Computed values

[r²SCAN+rVV10] monoclinic SnGeSb2 (Cm), spin polarization neglected: ΔEf = 0.03 eV atom⁻¹
[DFT-r2SCAN] monoclinic U2TiC2 (uranium titanium carbide) (C2/m): mass density = 12.66 g/cm^3, ΔE vs. competing phases = 130 meV/atom, cohesive energy per atom = 6.58 eV atom⁻¹, total DOS at the Fermi energy = 0.74 per eV per atom
[r²SCAN with spin-orbit coupling, self-consistent] trigonal Hf-Zr-Ta-Fe compound Hf2ZrTaFe8 (P3m1): magnetic anisotropy constant K (r²SCAN, self-consistent) = 0.29 MJ/m³, MAE per magnetic atom (r2SCAN, self-consistent) = 0.039 meV
[r²SCAN+rVV10] orthorhombic GeSiS (P222_1): calculated bandgap energy = 0.84 eV
[DFT-PBEsol] tetragonal Ti-Re-Pt compound Ti3RePt (I4mm): mass density = 11.50 g/cm^3, ΔE vs. competing phases = 33 meV/atom, total DOS at the Fermi energy = 0.48 per eV per atom
[DFT-r2SCAN] WReC2 (R-3m): shear modulus μ = 183 GPa, Young's modulus (Y) = 464 GPa
[DD-r²SCANH with spin-orbit coupling] monoclinic Sr2PbTiO6 (strontium lead titanium oxide) (P2_1/c): calculated bandgap energy = 3.74 eV
[DFT-r2SCAN] PrZn3 (Pnma): bulk modulus B0 = 66 GPa
[DFT-r2SCAN] orthorhombic K2TlBi2F10 (potassium thallium bismuth fluoride) (Pmmm): mass density = 6.02 g/cm^3, ΔE vs. competing phases = 35 meV/atom, cohesive energy per atom = 3.75 eV atom⁻¹
[DFT-r2SCAN] hexagonal Fe-Ru compound FeRu3 (P-6m2): bulk modulus B0 = 271 GPa
[DFT-r2SCAN] Ti3Nb2Mn5 (Cm): volume = 14.9 Å³/atom
[DFT-r2SCAN] tetragonal Mn-Ir compound Mn2Ir (P4/mmm): shear modulus μ = 106 GPa, Young's modulus (Y) = 254 GPa
[DFT-r2SCAN] CuZr2O5 (Cmmm): mass density = 4.68 g/cm^3, ΔE vs. competing phases = 103 meV/atom, cohesive energy per atom = 6.58 eV atom⁻¹
[AFQMC on cohesion (against r²SCAN)] T-yttrium orthoniobate: AFQMC correction to the cohesive energy = 0.09 eV atom⁻¹
[r²SCANh] trigonal CdMn3S4 (cadmium manganese sulfide) (P3m1): calculated bandgap energy = 3.06 eV
[r²SCAN+rVV10] triclinic Cu2PF (P-1): mass density = 5.70 g/cm^3, ΔE vs. competing phases = 75 meV/atom, cohesive energy per atom = 4.02 eV atom⁻¹, total DOS at the Fermi energy = 0.27 per eV per atom
[DFT-r2SCAN] tetragonal SnSF2 (P4/nmm): ΔEf = -1.80 eV atom⁻¹
[DFT-r2SCAN] tetragonal Na4HgNiO3 (sodium mercury nickel oxide) (P4/mmm): maximum local magnetic moment = 1.37 μB, spontaneous magnetization = 0.00 T, energy gain of the FM state over the most stable alternative spin configuration = -9 meV per magnetic atom
[r²SCAN+rVV10] InSb (Pa-3): net magnetization = 0.00 μB per atom
[r²SCAN+U] orthorhombic BaFe4O7 (barium iron oxide) (Pmmn): shear modulus μ = 37 GPa, Young's modulus (Y) = 101 GPa
[r²SCAN+U] orthorhombic ZnFeO2 (zinc iron oxide) (Pca2_1): volume = 12.1 Å³/atom
[DFT-r2SCAN] ZnHf2O5 (Cmcm), (110) surface: surface energy = 0.92 J/m^2
[G0W0 with the Bethe-Salpeter equation (from r²SCAN)] tetragonal SrHgSb2O7 (P4_122) (remark: estimated for the indirect exciton, with the direct one at 2.66 eV): calculated optical bandgap at the G0W0/BSE level = 2.30 eV
[DFT-r2SCAN] tetragonal Ba3MgO4 (barium magnesium oxide) (P4/nmm): ΔEf = -2.79 eV atom⁻¹